First-principles data

Task: estimate the MACE-MPA-0 (machine-learned potential) result for the iron platinum fluoride FePtF₆ (P-31c).
Answer: bulk modulus B0 47 GPa

Q: What does PET-OMAD-S (machine-learned potential) give for the Ag-In-Sn compound Ag₆InSn (P-6m2)?
A: The bulk modulus B0 is 92 GPa.